Simulation summary

With DFT (PBEsol), we obtain for a neutral Ti-on-Si antisite (site 2 of 6) in HfZrTi2Si8 [Cm] (24-atom cell, from the pure elements) a formation energy of 0.05 eV.
Calculations on a neutral Sn vacancy in SnSi4C5 [R3m] (40-atom cell, from the pure elements) with DFT (PBE) yield a formation energy of 3.69 eV.
With DFT (r2SCAN), we obtain for a neutral vacancy on the Mo sublattice (next to 2 S and 4 Se) in Mo2SSe3 [Imm2] (24-atom cell, from the pure elements) (remark: doubtful: it includes the strain energy of another functional's geometry) a formation energy of 6.02 eV.
Calculations on a neutral vacancy on the O sublattice in cubic perovskite BaZrO3 (40-atom cell, from the pure elements) with SevenNet-l3i5+D3(BJ) (machine-learned potential) yield a formation energy of 6.38 eV.
With DFT (PBE), we obtain for a neutral Sb-on-P antisite in In3PSb2 [P3m1] (24-atom cell, from the pure elements) a formation energy of -0.03 eV.
Calculations on a neutral vacancy on the Ti sublattice in Zr3TiN4 [Pmmm] (32-atom cell, from the pure elements) with DFT (PBE) yield a formation energy of 2.69 eV.
Calculations on a neutral Sn-on-Si antisite (next to 3 Si and 1 Sn) in SnSi3 [R3m] (28-atom cell, Si-rich) with rSCAN (remark: doubtful: it includes the strain energy of another functional's geometry) yield a formation energy of -0.83 eV.
With DFT (r2SCAN), we obtain for a neutral vacancy on the W sublattice (site 1 of 3) in W3MoTe8 [Pmm2] (24-atom cell, from the pure elements) (remark: doubtful: it includes the strain energy of another functional's geometry) a formation energy of 2.79 eV.
Calculations on a neutral N interstitial defect in Hf2CSn MAX phase (32-atom cell, from the pure elements) with DFT (PBE) (remark: doubtful: it includes the strain energy of another functional's geometry) yield a formation energy of 0.39 eV.
Calculations on a neutral H interstitial defect in Si3Ge2Sn [P3m1] (under +1% of biaxial strain in the (0001) plane (on the ordered crystal's own axes), 24-atom cell, from the pure elements) with MACE-MPA-0 (machine-learned potential) yield a formation energy of 0.68 eV.
Calculations on a neutral P-on-N antisite (site 3 of 3) in Ga5AlN5P [R3] (24-atom cell, from the pure elements) with MACE-MPA-0 (machine-learned potential) yield a formation energy of 1.75 eV.
With DFT (PBEsol), we obtain for a neutral N interstitial in TiTaC2 [R-3m] (28-atom cell, from the pure elements) a formation energy of 3.54 eV.
Calculations on a neutral vacancy on the Al sublattice (next to 2 Al, 4 Cu and 6 Ta) in TaCuAl [Amm2] (36-atom cell, from the pure elements) with MACE-MPA-0 (machine-learned potential) yield a formation energy of 2.62 eV.
With PBE+D3(BJ), we obtain for a neutral O interstitial defect in HfPt2Se6 [P-3m1] (36-atom cell, from the pure elements) (remark: doubtful) a formation energy of -1.07 eV.
Calculations on a neutral S-on-Se antisite (site 4 of 7) in Mo4SSe7 [Pm] (24-atom cell, from the pure elements) with DFT-LDA (remark: doubtful: it includes the strain energy of another functional's geometry) yield a formation energy of -0.47 eV.
With revPBE, we obtain for a neutral Al-on-Ti antisite in TiV3Al2C2 [P3m1] (32-atom cell, from the pure elements) (remark: doubtful: it includes the strain energy of another functional's geometry) a formation energy of 1.65 eV.
Calculations on a neutral vacancy on the In sublattice in ScInN2 [Pmmn] (32-atom cell, from the pure elements) with DFT (r2SCAN) yield a formation energy of 5.23 eV.
Calculations on a neutral H interstitial defect in Ta2VC3 [P-3m1] (24-atom cell, from the pure elements) with DFT-LDA (remark: doubtful: it includes the strain energy of another functional's geometry) yield a formation energy of 0.58 eV.
Calculations on a neutral vacancy on the vanadium sublattice in TiVS4 [P-3m1] (under -2.4% of biaxial strain in the (0001) plane, 24-atom cell, from the pure elements) with r2SCAN+rVV10 (remark: doubtful: it includes the strain energy of another functional's geometry) yield a formation energy of 5.15 eV.
With MACE-MPA-0 (machine-learned potential), we obtain for a neutral vacancy on the Ti sublattice (site 2 of 2) in HfTi2GeO8 [Cmm2] (24-atom cell, from the pure elements) a formation energy of 14.23 eV.
Calculations on a neutral Si-on-Zr antisite (4-fold site) in HfZr2SiO8 [I-4] (24-atom cell, from the pure elements) with DFT (PBEsol) yield a formation energy of 3.07 eV.
With PET-OMAD-S (machine-learned potential), we obtain for a neutral vacancy on the Ni sublattice in nickeline (NiAs) (32-atom cell, As-rich) a formation energy of 0.24 eV.
With SevenNet-0+D3(BJ) (machine-learned potential), we obtain for a neutral H interstitial in vacancy-ordered double perovskite Cs2SnCl6 [Fm-3m] (36-atom cell, from the pure elements) a formation energy of 0.19 eV.
Calculations on a neutral Al-on-Y antisite in YAl2Ge2 [P-3m1] (30-atom cell, from the pure elements) with SevenNet-0 (machine-learned potential) yield a formation energy of 2.65 eV.
Calculations on a neutral vacancy on the Ge sublattice (site 2 of 2) in SnGe2SiO8 [Pmmm] (36-atom cell, from the pure elements) with DFT (PBE) yield a formation energy of 10.67 eV.
Calculations on a neutral vacancy on the Ge sublattice in beta-Ge3N4 (28-atom cell, Ge-rich) with DFT (PBEsol) yield a formation energy of 9.44 eV.
With LAK, we obtain for a neutral Al vacancy in ScAlO3 [R3c] (40-atom cell, from the pure elements) (remark: doubtful: it includes the strain energy of another functional's geometry) a formation energy of 12.93 eV.
With PET-OMat-S (machine-learned potential), we obtain for a neutral vacancy on the Ti sublattice in TiMo3N4 [P6_3/mmc] (32-atom cell, from the pure elements) a formation energy of 4.21 eV.
With DFT (r2SCAN), we obtain for a neutral S interstitial in Cd2SSe [P3m1] (36-atom cell, from the pure elements) a formation energy of 1.39 eV.
With DFT (r2SCAN), we obtain for a neutral Hf-on-Ti antisite in HfTiC2 [R-3m] (28-atom cell, from the pure elements) a formation energy of -0.19 eV.
Calculations on a neutral vacancy on the Sc sublattice in ScGaN2 [P3m1] (36-atom cell, from the pure elements) with DFT (PBEsol) yield a formation energy of 10.06 eV.
Calculations on a neutral Mg interstitial in rock-salt MgS [Fm-3m] (54-atom cell, Mg-rich) with PET-OMat-S (machine-learned potential) yield a formation energy of 4.11 eV.